Simulation summary

Q: What does HSE06 give for the (001) surface plane of nickel silicide (Ni5Si) [Pmmn, orthorhombic] (film 9.8 angstroms in thickness) (remark: doubtful: the cells may be in different spin or electronic states, so their differences needn't come from the stated change)?
A: The E_vac − E_F is 4.12 eV.

Task: estimate the PBEsol result for MnFe4PtNi4 [P4mm].
Answer: heat of formation -0.03 eV per atom

Q: What does HSEsol give for a thin film exposing the (100) face of vanadium tantalum carbide (VTaC2) (thickness t ≈ 13 Å)?
A: The E_vac − E_F is 3.92 eV.

Task: estimate the LDA result for the (11-20) surface plane of cesium rubidium oxide (CsRbO) [R3m, rhombohedral] (film 8.2 angstroms in thickness).
Answer: E_vac − E_VBM 2.37 eV

Task: estimate the HSE06 result for a Fe-for-Pt substitution (Fe_{Pt}) in barium platinum oxide (Ba4PtO6) [R-3c, rhombohedral] (1 in every 4 substituted) (remark: doubtful: the run may have ended in a false, metastable or unconverged electronic or spin state).
Answer: calculated widest gap in the density of states around E_F 2.163 eV, calculated energy gap between occupied and unoccupied states 2.163 eV, net μ_spin per cell 2 Bohr magnetons and maximum spin magnetic moment on a single atom 2.326 Bohr magnetons

Q: What does PBEsol give for a Si-for-Al substitution (Si_{Al}) in silver thallium aluminum sulfide (Ag2TlAlS4) [I-4, tetragonal] (1 in every 4 substituted)?
A: The substitution energy E_sub is 1.44 eV.

Q: What does r²SCAN+SOC give for As substituting for Si (5-fold site) in LaFeSi2 [Cmcm] (1 in 16) (remark: doubtful: it includes the strain energy of another functional's geometry)?
A: The substitution energy E_sub is -0.19 eV.

Q: What does HSE06 give for the (110) surface of MoPd2Ge3 [Pmc21] (10.0 Å film) (remark: doubtful: it includes the strain energy of another functional's geometry)?
A: The surface energy γ is 1.61 J/m^2.

Task: estimate the r²SCAN+D3(BJ)-ATM result for the (11-20) surface plane of Ag2Cu7 intermetallic [P-31m, trigonal] (film 6.8 angstroms in thickness) (remark: doubtful: it includes the strain energy of another functional's geometry).
Answer: surface energy γ 1.65 J/m^2

Q: What does r²SCAN+rVV10 give for the (110) surface of In2GaAlS6 [C2/c] (8.3 Å film)?
A: The E_vac − E_CBM is 4.40 eV.

Task: estimate the rev-vdW-DF2 result for Hf2S5SeZr [Cm, monoclinic].
Answer: heat of formation -1.66 eV per atom

Q: What does PBEsol+DMFT give for Co5Pd3 intermetallic [Amm2, orthorhombic]?
A: The largest local d moment surviving at long times in the paramagnet is 1.400 Bohr magnetons, the maximum short-time (τ = 0) d-shell moment is 1.817 Bohr magnetons and the effective mass enhancement is 3.412.